Relaxed structures from a DFT study of interstitial He at the Frank partial of interstitial type in Si (Fd-3m)

They can include metastable forms and reference structures, such as a clean host or a free molecule. Learned potentials proposed many of the starting structures, and made any amorphous part.

The defect in the dipole's cell (HeSi624), relaxed in r2SCAN:
625
Lattice="20.0514 -20.3168 -0.0005 20.2121 20.3168 -0.0013 0 0 15.3992" pbc="T T T"
Si 25.355 -12.392 0.02
Si 18.646 -9.759 0.019
Si 14.113 -9.166 0.004
Si 20.895 -9.01 0.039
Si 14.131 -6.774 0.043
Si 25.56 6.786 0.041
Si 18.796 9.02 0.037
Si 25.578 9.179 0.002
Si 21.045 9.77 0.016
Si 14.335 12.404 0.017
Si 25.369 -10.049 0.058
Si 27.652 -9.52 0.101
Si 27.647 -7.139 0.117
Si 20.919 -6.659 0.079
Si 29.909 -6.558 0.129
Si 23.197 -5.97 0.099
Si 16.365 -5.899 0.067
Si 23.24 -3.594 0.139
Si 16.379 -3.519 0.118
Si 11.798 -2.813 0.12
Si 18.657 -2.738 0.128
Si 21.033 2.75 0.127
Si 27.892 2.826 0.119
Si 23.311 3.531 0.117
Si 16.449 3.605 0.139
Si 23.325 5.911 0.066
Si 16.492 5.981 0.098
Si 9.775 6.564 0.131
Si 18.771 6.67 0.077
Si 12.039 7.146 0.118
Si 12.036 9.529 0.101
Si 14.32 10.061 0.056
Si 29.913 -4.161 0.174
Si 25.526 -2.884 0.167
Si 18.707 -0.366 0.191
Si 20.982 0.378 0.191
Si 14.163 2.896 0.167
Si 9.757 4.167 0.176
Si 25.514 -0.462 0.28
Si 14.173 0.474 0.279
Si 11.913 -0.295 0.424
Si 27.773 0.308 0.425
Si 8.302 -1.339 1.473
Si 31.387 1.36 1.476
Si 6.015 -1.136 1.598
Si 33.675 1.154 1.603
Si 33.733 -1.105 1.672
Si 5.956 1.125 1.656
Si 3.846 1.956 1.739
Si 37.815 1.979 1.732
Si 22.091 18.349 1.732
Si 19.75 -19.147 1.752
Si 17.561 -15.996 1.837
Si 6.387 -4.769 1.84
Si 8.504 -3.636 1.839
Si 35.859 -1.927 1.775
Si 31.186 3.654 1.842
Si 33.306 4.783 1.841
Si 22.132 16.007 1.834
Si 19.944 19.159 1.75
Si 24.118 -16.06 1.87
Si 19.755 -15.204 1.855
Si 13.079 -13.209 1.868
Si 26.441 -13.25 1.944
Si 19.753 -12.872 1.898
Si 15.262 -12.232 1.889
Si 21.987 -12.144 1.92
Si 15.27 -9.875 1.926
Si 10.807 -9.577 1.892
Si 17.498 -9.019 1.947
Si 10.854 -7.197 1.888
Si 33.33 -4.724 1.891
Si 35.641 -4.244 1.887
Si 6.362 4.741 1.898
Si 28.837 7.21 1.887
Si 22.193 9.03 1.944
Si 28.885 9.589 1.89
Si 24.421 9.887 1.923
Si 17.705 12.155 1.915
Si 24.43 12.245 1.885
Si 19.939 12.884 1.895
Si 26.613 13.222 1.865
Si 13.251 13.267 1.941
Si 19.938 15.215 1.851
Si 28.738 -10.436 2.03
Si 22.008 -9.809 1.961
Si 24.283 -9.181 1.985
Si 30.998 -7.487 2.038
Si 24.303 -6.818 2.021
Si 17.516 -6.657 1.988
Si 26.583 -6.199 2.046
Si 12.975 -6.033 1.971
Si 19.777 -5.882 2.007
Si 12.965 -3.596 2.035
Si 19.809 -3.518 2.049
Si 15.225 -2.736 2.05
Si 24.465 2.749 2.049
Si 19.88 3.529 2.048
Si 26.725 3.608 2.034
Si 19.913 5.893 2.005
Si 26.716 6.046 1.97
Si 13.105 6.211 2.046
Si 22.175 6.669 1.986
Si 15.385 6.829 2.02
Si 8.693 7.5 2.041
Si 15.407 9.193 1.982
Si 17.683 9.82 1.958
Si 10.953 10.45 2.029
Si 26.617 -3.791 2.083
Si 28.894 -3.146 2.137
Si 22.097 -2.787 2.067
Si 22.121 -0.411 2.124
Si 17.567 0.422 2.124
Si 17.592 2.799 2.067
Si 10.791 3.158 2.135
Si 13.069 3.803 2.082
Si 15.302 -0.34 2.176
Si 24.386 0.353 2.177
Si 28.812 -0.706 2.424
Si 10.877 0.72 2.424
Si 8.828 -0.069 3.335
Si 30.86 0.085 3.336
Si 5.039 -1.927 3.545
Si 34.655 1.943 3.549
Si 32.532 -1.58 3.587
Si 2.885 -1.158 3.647
Si 7.156 1.596 3.575
Si 20.762 -18.342 3.681
Si 36.86 -1.128 3.686
Si 2.848 1.155 3.664
Si 36.813 1.182 3.653
Si 18.94 18.356 3.684
Si 20.832 -16 3.776
Si 23.048 -15.261 3.797
Si 16.467 -15.228 3.768
Si 16.429 -12.906 3.81
Si 23.078 -12.948 3.842
Si 18.642 -12.099 3.827
Si 11.953 -10.234 3.818
Si 9.706 -6.543 3.803
Si 5.184 -4.217 3.756
Si 9.727 -4.152 3.787
Si 32.246 -3.868 3.814
Si 7.445 3.882 3.819
Si 29.963 4.167 3.79
Si 34.51 4.232 3.758
Si 29.985 6.557 3.803
Si 32.12 7.718 3.796
Si 27.739 10.247 3.816
Si 21.051 12.111 3.823
Si 27.784 12.612 3.794
Si 23.264 12.919 3.806
Si 16.616 12.954 3.84
Si 23.228 15.241 3.764
Si 16.652 15.266 3.805
Si 18.865 16.013 3.774
Si 25.357 -12.39 3.87
Si 25.371 -10.047 3.908
Si 18.646 -9.758 3.868
Si 14.114 -9.166 3.854
Si 20.895 -9.009 3.889
Si 14.131 -6.774 3.892
Si 20.919 -6.658 3.929
Si 23.198 -5.969 3.949
Si 16.365 -5.899 3.917
Si 23.325 5.911 3.915
Si 16.492 5.981 3.948
Si 18.771 6.669 3.927
Si 25.56 6.786 3.891
Si 18.797 9.02 3.886
Si 25.578 9.178 3.851
Si 21.045 9.77 3.866
Si 14.32 10.059 3.905
Si 14.335 12.403 3.866
Si 27.655 -9.516 3.951
Si 27.651 -7.134 3.968
Si 29.915 -6.551 3.979
Si 29.934 -4.154 4.024
Si 23.239 -3.593 3.99
Si 16.379 -3.519 3.967
Si 25.525 -2.884 4.017
Si 11.798 -2.813 3.97
Si 18.657 -2.738 3.978
Si 18.707 -0.366 4.041
Si 20.982 0.378 4.041
Si 21.033 2.75 3.977
Si 27.893 2.826 3.969
Si 14.163 2.896 4.016
Si 23.311 3.531 3.967
Si 16.449 3.605 3.988
Si 9.757 4.167 4.026
Si 9.775 6.564 3.981
Si 12.039 7.146 3.968
Si 12.036 9.529 3.95
Si 25.516 -0.461 4.129
Si 14.173 0.474 4.129
Si 11.913 -0.295 4.274
Si 27.776 0.308 4.274
Si 8.303 -1.339 5.323
Si 31.389 1.354 5.324
Si 6.016 -1.136 5.447
Si 33.737 -1.11 5.513
Si 5.956 1.125 5.506
Si 33.677 1.151 5.451
Si 19.752 -19.145 5.602
Si 35.846 -1.943 5.595
Si 3.847 1.957 5.589
Si 37.818 1.987 5.587
Si 22.096 18.349 5.584
Si 19.951 19.16 5.603
Si 24.119 -16.06 5.719
Si 17.563 -15.99 5.689
Si 19.758 -15.201 5.705
Si 13.079 -13.208 5.718
Si 19.754 -12.87 5.748
Si 15.262 -12.232 5.738
Si 10.807 -9.576 5.742
Si 10.854 -7.197 5.738
Si 6.388 -4.769 5.689
Si 33.329 -4.728 5.741
Si 35.626 -4.244 5.716
Si 8.505 -3.635 5.689
Si 31.188 3.65 5.69
Si 6.362 4.741 5.748
Si 33.306 4.783 5.692
Si 28.837 7.211 5.738
Si 28.884 9.59 5.74
Si 24.431 12.244 5.735
Si 19.941 12.883 5.745
Si 26.614 13.222 5.715
Si 19.941 15.215 5.702
Si 22.135 16.007 5.684
Si 26.442 -13.25 5.794
Si 21.988 -12.142 5.77
Si 15.27 -9.874 5.776
Si 22.009 -9.807 5.811
Si 24.284 -9.18 5.835
Si 17.499 -9.018 5.797
Si 17.516 -6.657 5.838
Si 12.975 -6.033 5.821
Si 26.716 6.046 5.82
Si 22.175 6.668 5.836
Si 22.193 9.03 5.794
Si 15.408 9.192 5.832
Si 17.684 9.816 5.809
Si 24.422 9.887 5.773
Si 17.707 12.151 5.767
Si 13.251 13.262 5.791
Si 28.738 -10.436 5.88
Si 30.999 -7.488 5.888
Si 24.305 -6.817 5.871
Si 26.585 -6.198 5.896
Si 19.777 -5.882 5.857
Si 26.621 -3.79 5.932
Si 12.965 -3.595 5.885
Si 19.809 -3.518 5.899
Si 22.096 -2.787 5.917
Si 15.225 -2.736 5.899
Si 24.465 2.749 5.899
Si 17.592 2.798 5.916
Si 19.88 3.529 5.897
Si 26.725 3.608 5.884
Si 13.069 3.802 5.932
Si 19.913 5.892 5.855
Si 13.105 6.21 5.896
Si 15.386 6.828 5.869
Si 8.693 7.501 5.891
Si 10.953 10.449 5.879
Si 28.899 -3.145 5.984
Si 22.122 -0.41 5.974
Si 15.302 -0.34 6.026
Si 17.567 0.422 5.973
Si 24.387 0.353 6.026
Si 10.791 3.158 5.985
Si 28.814 -0.706 6.274
Si 10.877 0.72 6.274
Si 8.828 -0.069 7.185
Si 30.865 0.082 7.185
Si 5.042 -1.927 7.395
Si 32.537 -1.583 7.431
Si 7.156 1.596 7.426
Si 34.655 1.941 7.397
Si 20.764 -18.341 7.531
Si 2.889 -1.158 7.499
Si 36.848 -1.141 7.515
Si 2.849 1.155 7.514
Si 36.81 1.173 7.497
Si 18.934 18.355 7.529
Si 20.833 -15.999 7.626
Si 23.049 -15.261 7.647
Si 16.466 -15.225 7.619
Si 5.186 -4.217 7.605
Si 9.727 -4.152 7.637
Si 29.964 4.165 7.638
Si 34.51 4.231 7.607
Si 32.12 7.718 7.647
Si 27.784 12.612 7.645
Si 23.231 15.24 7.614
Si 16.647 15.272 7.64
Si 18.863 16.012 7.621
Si 16.429 -12.905 7.66
Si 23.078 -12.947 7.692
Si 25.357 -12.39 7.72
Si 18.642 -12.098 7.677
Si 11.953 -10.235 7.668
Si 18.647 -9.758 7.718
Si 14.113 -9.166 7.704
Si 20.895 -9.009 7.739
Si 14.131 -6.774 7.742
Si 9.706 -6.542 7.653
Si 32.247 -3.87 7.663
Si 7.445 3.882 7.669
Si 29.985 6.556 7.652
Si 25.559 6.786 7.741
Si 18.798 9.016 7.735
Si 25.578 9.179 7.701
Si 21.046 9.769 7.715
Si 27.738 10.248 7.666
Si 21.052 12.109 7.673
Si 14.335 12.401 7.716
Si 23.265 12.918 7.656
Si 16.615 12.958 7.687
Si 25.372 -10.047 7.758
Si 27.655 -9.516 7.801
Si 27.652 -7.134 7.817
Si 20.919 -6.658 7.778
Si 29.916 -6.551 7.829
Si 23.198 -5.969 7.799
Si 16.365 -5.899 7.767
Si 23.24 -3.593 7.839
Si 16.379 -3.519 7.817
Si 11.798 -2.813 7.819
Si 18.657 -2.738 7.828
Si 21.033 2.75 7.827
Si 27.893 2.826 7.819
Si 23.311 3.531 7.816
Si 16.449 3.604 7.838
Si 23.325 5.911 7.765
Si 16.492 5.98 7.797
Si 9.775 6.564 7.831
Si 18.772 6.667 7.776
Si 12.039 7.146 7.817
Si 12.036 9.528 7.8
Si 14.32 10.058 7.755
Si 29.934 -4.154 7.873
Si 25.526 -2.883 7.866
Si 18.707 -0.366 7.891
Si 20.982 0.378 7.891
Si 14.163 2.895 7.866
Si 9.757 4.167 7.876
Si 25.517 -0.461 7.978
Si 14.173 0.474 7.979
Si 11.913 -0.295 8.124
Si 27.777 0.308 8.124
Si 8.304 -1.339 9.173
Si 31.391 1.351 9.173
Si 6.017 -1.136 9.299
Si 33.679 1.148 9.299
Si 35.848 -1.945 9.436
Si 33.738 -1.113 9.361
Si 5.956 1.125 9.356
Si 3.847 1.957 9.44
Si 37.817 1.984 9.431
Si 22.093 18.349 9.431
Si 19.947 19.159 9.449
Si 19.751 -19.146 9.45
Si 17.562 -15.992 9.536
Si 6.388 -4.769 9.54
Si 8.505 -3.635 9.539
Si 31.188 3.648 9.539
Si 33.306 4.781 9.541
Si 19.944 15.213 9.547
Si 22.137 16.007 9.532
Si 24.119 -16.06 9.57
Si 19.757 -15.202 9.555
Si 13.079 -13.21 9.568
Si 26.441 -13.25 9.644
Si 19.753 -12.871 9.598
Si 15.261 -12.232 9.589
Si 21.988 -12.143 9.619
Si 15.27 -9.875 9.626
Si 10.807 -9.577 9.592
Si 17.498 -9.019 9.647
Si 10.854 -7.197 9.588
Si 33.33 -4.731 9.588
Si 35.626 -4.246 9.557
Si 6.362 4.741 9.598
Si 28.837 7.211 9.587
Si 22.193 9.03 9.644
Si 28.884 9.59 9.59
Si 24.421 9.887 9.623
Si 17.708 12.147 9.611
Si 24.431 12.244 9.585
Si 19.941 12.882 9.593
Si 26.614 13.222 9.565
Si 13.25 13.26 9.64
Si 28.738 -10.437 9.729
Si 22.008 -9.808 9.661
Si 24.284 -9.18 9.685
Si 30.998 -7.488 9.738
Si 24.305 -6.817 9.72
Si 17.515 -6.657 9.688
Si 26.585 -6.198 9.745
Si 12.975 -6.033 9.671
Si 19.777 -5.882 9.707
Si 12.965 -3.595 9.735
Si 19.809 -3.518 9.748
Si 15.225 -2.737 9.749
Si 24.465 2.749 9.748
Si 19.88 3.529 9.748
Si 26.725 3.608 9.734
Si 19.913 5.892 9.705
Si 26.716 6.046 9.669
Si 13.105 6.21 9.746
Si 22.175 6.668 9.686
Si 15.386 6.827 9.719
Si 8.693 7.5 9.74
Si 15.408 9.19 9.682
Si 17.685 9.814 9.656
Si 10.953 10.448 9.729
Si 26.62 -3.79 9.78
Si 28.898 -3.145 9.832
Si 22.097 -2.787 9.767
Si 22.121 -0.41 9.823
Si 17.567 0.422 9.823
Si 17.592 2.799 9.766
Si 10.791 3.158 9.835
Si 13.069 3.802 9.782
Si 15.302 -0.341 9.876
Si 24.387 0.353 9.875
Si 28.814 -0.705 10.125
Si 10.877 0.72 10.124
Si 8.828 -0.069 11.036
Si 30.866 0.08 11.035
Si 5.039 -1.927 11.245
Si 34.655 1.936 11.248
Si 32.539 -1.585 11.281
Si 2.885 -1.159 11.347
Si 36.812 1.177 11.344
Si 7.156 1.596 11.276
Si 20.762 -18.343 11.38
Si 36.852 -1.135 11.352
Si 2.847 1.155 11.363
Si 18.935 18.354 11.377
Si 20.832 -16 11.475
Si 23.048 -15.262 11.497
Si 16.465 -15.23 11.468
Si 16.429 -12.908 11.509
Si 23.077 -12.948 11.541
Si 18.641 -12.1 11.527
Si 11.953 -10.235 11.517
Si 9.706 -6.542 11.502
Si 5.184 -4.217 11.455
Si 9.727 -4.152 11.488
Si 32.243 -3.873 11.507
Si 7.445 3.882 11.519
Si 29.964 4.165 11.487
Si 34.509 4.227 11.457
Si 29.985 6.556 11.501
Si 32.12 7.717 11.496
Si 27.738 10.247 11.516
Si 21.051 12.11 11.523
Si 27.784 12.612 11.495
Si 16.617 12.947 11.531
Si 23.264 12.919 11.506
Si 23.229 15.24 11.464
Si 16.661 15.257 11.466
Si 18.87 16.011 11.466
Si 25.357 -12.391 11.57
Si 25.371 -10.047 11.607
Si 18.646 -9.759 11.568
Si 14.113 -9.166 11.554
Si 20.895 -9.01 11.589
Si 14.131 -6.774 11.592
Si 20.919 -6.659 11.628
Si 23.198 -5.97 11.648
Si 16.365 -5.899 11.617
Si 23.325 5.911 11.615
Si 16.492 5.981 11.648
Si 18.771 6.669 11.627
Si 25.559 6.786 11.591
Si 18.797 9.019 11.586
Si 25.578 9.179 11.551
Si 21.045 9.77 11.565
Si 14.32 10.056 11.605
Si 14.335 12.399 11.565
Si 27.655 -9.517 11.651
Si 27.651 -7.135 11.667
Si 29.914 -6.553 11.678
Si 29.931 -4.155 11.721
Si 23.24 -3.593 11.688
Si 16.379 -3.519 11.667
Si 25.525 -2.884 11.715
Si 11.798 -2.813 11.669
Si 18.657 -2.738 11.677
Si 18.707 -0.366 11.741
Si 20.982 0.378 11.741
Si 21.033 2.75 11.677
Si 27.892 2.826 11.669
Si 14.163 2.896 11.716
Si 23.311 3.531 11.666
Si 16.449 3.605 11.688
Si 9.757 4.166 11.726
Si 9.775 6.564 11.68
Si 12.039 7.146 11.667
Si 12.035 9.528 11.65
Si 25.515 -0.461 11.827
Si 14.173 0.474 11.828
Si 11.913 -0.295 11.974
Si 27.774 0.309 11.973
Si 8.302 -1.34 13.023
Si 31.394 1.355 13.02
Si 6.015 -1.136 13.147
Si 33.735 -1.122 13.216
Si 5.955 1.125 13.206
Si 33.68 1.141 13.151
Si 19.749 -19.148 13.3
Si 35.858 -1.949 13.266
Si 3.846 1.956 13.289
Si 37.814 1.979 13.284
Si 22.091 18.349 13.281
Si 19.944 19.158 13.3
Si 24.118 -16.061 13.419
Si 17.561 -15.996 13.387
Si 19.755 -15.204 13.405
Si 13.079 -13.21 13.418
Si 19.752 -12.872 13.448
Si 15.262 -12.233 13.438
Si 10.807 -9.577 13.441
Si 10.854 -7.197 13.437
Si 6.387 -4.769 13.39
Si 33.328 -4.734 13.428
Si 35.644 -4.266 13.372
Si 8.504 -3.636 13.389
Si 31.188 3.649 13.388
Si 6.362 4.741 13.447
Si 33.306 4.781 13.39
Si 28.837 7.21 13.436
Si 28.884 9.589 13.44
Si 24.43 12.245 13.435
Si 19.94 12.883 13.443
Si 26.613 13.222 13.415
Si 19.939 15.214 13.4
Si 22.133 16.007 13.383
Si 26.441 -13.251 13.494
Si 21.987 -12.144 13.469
Si 15.27 -9.875 13.475
Si 22.008 -9.809 13.51
Si 24.283 -9.181 13.534
Si 17.498 -9.019 13.496
Si 17.515 -6.657 13.538
Si 12.975 -6.033 13.52
Si 26.716 6.046 13.519
Si 22.175 6.669 13.536
Si 22.193 9.03 13.494
Si 15.408 9.192 13.533
Si 17.683 9.819 13.508
Si 24.421 9.887 13.473
Si 17.705 12.154 13.465
Si 13.248 13.259 13.488
Si 28.737 -10.438 13.579
Si 30.996 -7.49 13.588
Si 24.304 -6.818 13.57
Si 26.584 -6.199 13.595
Si 19.777 -5.882 13.556
Si 26.618 -3.79 13.63
Si 12.965 -3.595 13.584
Si 19.809 -3.518 13.598
Si 22.097 -2.787 13.617
Si 15.225 -2.736 13.599
Si 24.465 2.749 13.598
Si 17.592 2.799 13.616
Si 19.88 3.529 13.598
Si 26.725 3.608 13.584
Si 13.069 3.802 13.632
Si 19.913 5.893 13.555
Si 13.105 6.21 13.596
Si 15.386 6.829 13.569
Si 8.692 7.499 13.59
Si 10.951 10.447 13.579
Si 28.895 -3.144 13.68
Si 22.121 -0.411 13.673
Si 15.302 -0.34 13.726
Si 17.567 0.422 13.673
Si 24.387 0.353 13.726
Si 10.791 3.158 13.685
Si 28.809 -0.703 13.972
Si 10.877 0.72 13.973
Si 8.828 -0.069 14.885
Si 30.854 0.097 14.885
Si 5.038 -1.927 15.094
Si 32.506 -1.572 15.138
Si 7.155 1.596 15.125
Si 34.655 1.938 15.097
Si 20.761 -18.343 15.23
Si 2.884 -1.159 15.197
Si 36.842 -1.15 15.215
Si 2.847 1.154 15.213
Si 36.809 1.164 15.197
Si 18.931 18.354 15.23
Si 20.831 -16.001 15.325
Si 23.047 -15.263 15.347
Si 16.465 -15.229 15.318
Si 5.183 -4.217 15.305
Si 9.727 -4.152 15.337
He 34.622 -3.038 15.273
Si 29.965 4.165 15.337
Si 34.509 4.228 15.306
Si 32.12 7.718 15.345
Si 27.784 12.612 15.344
Si 23.227 15.241 15.314
Si 16.646 15.275 15.338
Si 18.862 16.011 15.32
Si 16.429 -12.908 15.359
Si 23.076 -12.949 15.391
Si 18.641 -12.1 15.376
Si 11.953 -10.235 15.367
Si 9.706 -6.542 15.352
Si 32.215 -3.874 15.357
Si 7.445 3.882 15.369
Si 29.985 6.556 15.351
Si 27.738 10.247 15.365
Si 21.05 12.111 15.373
Si 23.263 12.919 15.356
Si 16.615 12.962 15.387
